First-principles data

At the HSE level, Sb6O13 (P21/m) shows a theoretical smallest direct gap of 2.93 eV, a theoretical band gap with SOC of 2.86 eV and a theoretical spin-orbit-corrected direct band-gap energy of 2.94 eV. According to r2SCAN+rVV10, Ba2SiP4-oP56 has a theoretical smallest direct gap of 1.46 eV. According to HSE, Li4FePdO6 (C2) has a theoretical smallest direct gap of 1.43 eV. According to HSE, K2SrNpCl8 (P2/m) has a theoretical smallest direct gap of 2.35 eV. According to r²SCAN, BaTh2NpN5 (Immm) has a theoretical smallest direct gap of 0.13 eV and a theoretical band gap with SOC of 0.00 eV. At the HSE level, MgZrO3 (Pnma) shows a theoretical smallest direct gap of 5.65 eV and a theoretical band gap with SOC of 5.65 eV. According to HSE, K2NaUBr6 (P2_1/c) has a theoretical smallest direct gap of 3.17 eV. At the r²SCAN level, SrTaO2N (Ama2) shows a theoretical smallest direct gap of 1.55 eV and a theoretical band gap with SOC of 1.37 eV. In the lab, SrTaO2N (I4/mcm) shows a band gap of 2.1 eV. According to HSE, ZnCoPdO4 (Imma) has a theoretical smallest direct gap of 1.14 eV. According to HSE, CaGa2(SeO3)4 (P-1) has a theoretical smallest direct gap of 5.72 eV and a theoretical band gap with SOC of 5.70 eV. At the HSE level, LaAgTe2 (P2/m) shows a theoretical smallest direct gap of 1.82 eV, a theoretical band gap with SOC of 1.19 eV and a theoretical spin-orbit-corrected direct band-gap energy of 1.64 eV. According to HSE, KTlAl2Br8 (R-3) has a theoretical smallest direct gap of 5.66 eV, a theoretical band gap with SOC of 4.93 eV and a theoretical spin-orbit-corrected direct band-gap energy of 4.99 eV. According to HSE, Na3PtIn3O8 (R-3m) has a theoretical smallest direct gap of 3.53 eV, a theoretical band gap with SOC of 3.34 eV and a theoretical spin-orbit-corrected direct band-gap energy of 3.34 eV. According to HSE, BaNp2S4 (Cmcm) has a theoretical smallest direct gap of 0.55 eV. At the HSE level, Na2ZnV2O7 (P-421m) shows a theoretical smallest direct gap of 4.90 eV and a theoretical band gap with SOC of 4.90 eV. At the HSE level, LiSrPO4 (lithium strontium orthophosphate) (P6_1) shows a theoretical smallest direct gap of 7.13 eV and a theoretical band gap with SOC of 7.06 eV. According to GW (G0W0@r2SCAN), Ag3Fe(AsO4)2 (C2/m) has a theoretical smallest direct gap of 2.90 eV, a theoretical band gap with SOC of 2.86 eV, a quasi-particle pole strength at the valence band top of 0.73 and a quasiparticle weight at the conduction band minimum of 0.62. According to HSE, Cs2CaCdBi2 (P-4m2) has a theoretical smallest direct gap of 0.86 eV, a theoretical band gap with SOC of 0.24 eV and a theoretical spin-orbit-corrected direct band-gap energy of 0.36 eV. At the HSE level, BaBiZnF7 (P2_1/c) shows a theoretical smallest direct gap of 6.78 eV, a theoretical band gap with SOC of 5.83 eV and a theoretical spin-orbit-corrected direct band-gap energy of 5.83 eV. At the HSE level, AgZrVO5 (C2/c) shows a theoretical smallest direct gap of 3.56 eV and a theoretical band gap with SOC of 3.42 eV. According to HSE, CaCd5O6 (C2/m) has a theoretical smallest direct gap of 1.70 eV and a theoretical band gap with SOC of 1.57 eV. According to HSE, Cs5USe5 (C2/m) has a theoretical smallest direct gap of 1.81 eV. At the HSE level, CsThBS4 (P21/m) shows a theoretical smallest direct gap of 3.38 eV, a theoretical band gap with SOC of 3.26 eV and a theoretical spin-orbit-corrected direct band-gap energy of 3.38 eV. At the HSE level, Cs3AsSe4 (Pnma) shows a theoretical smallest direct gap of 2.46 eV and a theoretical band gap with SOC of 2.43 eV. At the HSE level, C19H20O4 (P1) shows a theoretical smallest direct gap of 5.01 eV and a theoretical band gap with SOC of 4.98 eV. According to r²SCAN, SrCaH2Cl2 (P4mm) has a theoretical smallest direct gap of 4.32 eV. At the HSE level, SrGaPO (P63mc) shows a theoretical smallest direct gap of 2.87 eV and a theoretical band gap with SOC of 2.78 eV. According to HSE, SrCu2SeS (Cmcm) has a theoretical smallest direct gap of 0.24 eV, a theoretical band gap with SOC of 0.21 eV and a theoretical spin-orbit-corrected direct band-gap energy of 0.21 eV. According to HSE, Cs4Be3O5 (C2/c) has a theoretical smallest direct gap of 4.82 eV and a theoretical band gap with SOC of 4.77 eV. According to r2SCAN+rVV10, C12H12N6O2 (P2_1/c) has a theoretical smallest direct gap of 3.05 eV. According to HSE, CaGa4O7 (C2/c) has a theoretical smallest direct gap of 4.48 eV and a theoretical band gap with SOC of 4.48 eV. According to HSE, TlZnSbF6 (P3) has a theoretical smallest direct gap of 5.64 eV, a theoretical band gap with SOC of 5.18 eV and a theoretical spin-orbit-corrected direct band-gap energy of 5.48 eV.